crystal & functional & remark & result \\
\hline
YAs/c-BN(001) contact & r2SCAN with HSE06 band edges & this method failed its lab check & electron barrier 3.59 eV; hole barrier 2.20 eV \\
AuIn$_{2}$/3C-SiC(100) contact & r2SCAN with HSE06 band edges & this method failed its lab check & electron barrier 0.44 eV; hole barrier 1.78 eV \\
I4$_{1}$/amd WB(112)/I4/mmm Sr$_{2}$TiO$_{4}$(001) & r2SCAN+rVV10 with HSE06 band edges & this method failed a lab check: a barrier's change between two metals on one substrate & electron barrier 0.25 eV; hole barrier 3.28 eV \\
TaNi$_{3}$/AlGaAs$_{2}$(001) contact & r2SCAN with HSE06 band edges & this method failed its lab check & electron barrier 0.96 eV; hole barrier 0.78 eV \\
TiPt$_{3}$/ZnO(10-10) contact & r2SCAN with HSE06 band edges & this method failed its lab check & electron barrier -0.10 eV; hole barrier 2.60 eV \\
Er$_{3}$Si$_{5}$/Si(100) contact, with Sr segregated at the interface & r2SCAN with HSE06 band edges & this method failed its lab check; 4f levels left out & electron barrier 0.16 eV; hole barrier 0.96 eV \\
In(101) on YTaO4(010) (M′-fergusonite structure) & r2SCAN+rVV10 with HSE06 band edges & - & electron barrier 1.13 eV \\
LaTe on AlGaN2(000-1) & r2SCAN with HSE06 band edges & this method failed its lab check & electron barrier 1.79 eV; hole barrier 2.40 eV \\
ML MoS$_{2}$/Sb(0001) & r2SCAN+rVV10 with HSE06 band edges & this method failed a lab check: a barrier's change between two contacts, against spectra & electron barrier 0.201 eV; hole barrier 1.877 eV \\
Pm-3m ThRh$_{3}$(110)/Pbca PdS$_{2}$(001) & r2SCAN+rVV10 with HSE06 band edges & this method failed a lab check: a barrier's change between two metals on one substrate & electron barrier 0.36 eV; hole barrier 0.54 eV \\
P2$_{1}$/m MoTe$_{2}$(001)/Pna2$_{1}$ MgGeN$_{2}$(100) & r2SCAN+rVV10 with HSE06 band edges & this method failed a lab check: a barrier's change between two metals on one substrate & electron barrier 2.37 eV; hole barrier 1.80 eV \\
YNi$_{3}$/4H-SiC(0001) contact & r2SCAN with HSE06 band edges & this method failed its lab check & electron barrier 1.44 eV; hole barrier 1.69 eV \\
Pm-3m LiTl(111) on P63/mmc K3Bi(10-10) & r2SCAN+rVV10 with HSE06 band edges & this method failed a lab check: a barrier's change between two metals on one substrate & electron barrier -0.32 eV \\
Pm-3m VIr$_{3}$(110)/I4$_{1}$/amd ScVO$_{4}$(101) & r2SCAN+rVV10 with HSE06 band edges & this method failed a lab check: a barrier's change between two metals on one substrate & electron barrier 0.39 eV; hole barrier 3.75 eV \\
fluorite-structured BaF$_{2}$(111) with a Co(0001) overlayer & r2SCAN+rVV10 with HSE06 band edges & - & electron barrier 3.47 eV \\
interface between a-La$_{0.8}$Hf$_{0.2}$O$_{1.37}$N$_{0.15}$ and Si & r2SCAN with hybrid band edges & a learned potential made the glass; this method failed its lab check & electron barrier 1.389 eV; hole barrier 1.575 eV \\
olivine-structured Mg$_{2}$SiO$_{4}$(100) with a Cr(110) overlayer & r2SCAN+rVV10 with HSE06 band edges & - & electron barrier 2.42 eV \\
B-type pentoxide-structured Nb$_{2}$O$_{5}$(111) with a Re(0001) overlayer & r2SCAN+rVV10 with HSE06 band edges & - & electron barrier 0.60 eV \\
Ni$_{2}$In$_{3}$/Ga$_{2}$AsSb(001) contact & r2SCAN with HSE06 band edges & this method failed its lab check & electron barrier 0.05 eV; hole barrier 0.36 eV \\
ScNiGa$_{2}$/β-Ga$_{2}$O$_{3}$(100) contact & r2SCAN with HSE06 band edges & this method failed its lab check & electron barrier -0.06 eV; hole barrier 4.25 eV \\
interface between a-Pr$_{0.6}$Mg$_{0.4}$O$_{1.3}$ and GaN & r2SCAN with hybrid band edges & a learned potential made the glass; this method failed a lab check: barrier for electrons; 4f levels left out & electron barrier 1.223 eV \\
Pt2Si on c-BN(001) & r2SCAN with HSE06 band edges & this method failed its lab check & electron barrier 3.62 eV; hole barrier 2.16 eV \\
Zr$_{3}$Cu$_{4}$Si$_{2}$/6H-SiC(0001) contact & r2SCAN with HSE06 band edges & this method failed its lab check & electron barrier 0.43 eV; hole barrier 2.48 eV \\
LaCu$_{2}$/Ga$_{2}$AsP(001) contact & r2SCAN with HSE06 band edges & this method failed its lab check & electron barrier 0.74 eV; hole barrier 1.07 eV \\
Fd-3m LaMg$_{2}$(111)/P-31m InSiTe$_{3}$(0001) & r2SCAN+rVV10 with HSE06 band edges & this method failed a lab check: a barrier's change between two metals on one substrate & electron barrier 0.01 eV; hole barrier 0.86 eV \\
Ni3Si on 6H-SiC(000-1) & r2SCAN with HSE06 band edges & this method failed its lab check & electron barrier 0.92 eV; hole barrier 1.99 eV \\
Au$_{2}$Ga/AlSb(001) contact & r2SCAN with HSE06 band edges & this method failed its lab check & electron barrier 1.12 eV; hole barrier 0.46 eV \\
Yb/GaP(100) contact & r2SCAN with HSE06 band edges & this method failed a lab check: a barrier's change between two contacts on one III–V crystal; this method failed a lab check: a barrier's change between two nitrides or other such compounds on Si or Ge & electron barrier 0.65 eV; hole barrier 1.59 eV \\
V$_{3}$Si/Si(110) contact, with B segregated at the interface & r2SCAN with HSE06 band edges & this method failed its lab check & electron barrier 0.41 eV; hole barrier 0.71 eV \\
ErAs on AlN(000-1) & r2SCAN with HSE06 band edges & this method failed its lab check; 4f levels left out & electron barrier 2.40 eV; hole barrier 3.20 eV \\
Pm-3m ScPt$_{3}$(111)/Pnma SrCaSi(001) & r2SCAN+rVV10 with HSE06 band edges & this method failed a lab check: a barrier's change between two metals on one substrate & electron barrier 0.42 eV; hole barrier 0.42 eV \\
lithium niobate-structured LiTaO$_{3}$(10−10) with a Pt$_{3}$Sn(111) overlayer & r2SCAN+rVV10 with HSE06 band edges & - & electron barrier 2.02 eV \\